compound, space group, case, theory, mean phonon thermal conductivity κ_ph at room temperature and 50 nm grain size from the Boltzmann transport equation with a machine-learned interatomic potential [W m⁻¹ K⁻¹]
MgRh2O4, Fd-3m, "temperature: 300, grain: 50", "Boltzmann equation in PET-MAD, on a structure that the potential relaxed and DFT didn't", 13.22
LiTiV3O10, Pm, "temperature: 300, grain: 50", "Boltzmann equation in PET-MAD, on a structure that the potential relaxed and DFT didn't", 2.19